Calculated properties

We ran GGA-PBEsol on ordered Si0.5Ge0.5 (P-3m1) and found that its average electron effective mass is 0.21 m_e.
When TaGe2 (tantalum digermanide) (P6_222) is calculated with r²SCAN, the DOS within ~0.2 eV of E_F is 0.354 states/eV per atom and the energy relative to the MoSi2-type phase is -53.01 meV atom⁻¹.
When intermetallic CoPdNi (P3m1) (-3% biaxial strain parallel to (11-20)) is calculated with GGA-PBEsol, the DOS within ~0.2 eV of E_F is 1.228 states/eV per atom, the average electron speed at the Fermi level is 2.904 10⁵ m/s, the spin polarisation in the vicinity of the Fermi level is -73.75 % and the largest single-site spin moment (m_max) is 1.822 μ_B.
When ErRePt4 (F-43m) is calculated with PET-OMat-S (machine-learned potential), the mean atomic volume is 18 Å³/atom.
We ran GGA-PBEsol on intermetallic CoAu2Cu (C2/m) (P = 12 GPa) and found that its DOS within ~0.2 eV of E_F is 0.981 states/eV per atom, its spin polarisation in the vicinity of the Fermi level is -71.05 % and its largest single-site spin moment (m_max) is 1.614 μ_B.
When intermetallic AgCu2AuSn2 (I4mm) is calculated with GGA-PBEsol, the heat of formation is -0.1 eV/atom.
We ran GGA-PBEsol on indium scandium zinc oxide (InScZnO4) (R3m) (uniaxial strain ε = -1.5% along [1-100]) and found that its mean strain normal to the load axis is 0.595 %.
We ran DFT-LDA on intermetallic AgCu5Sn2 (Pm) (uniaxial strain ε = +0.8% along [001]) and found that its maximum first-shell bond length around tin is 2.928 Å and its mean strain normal to the load axis is -0.326 %.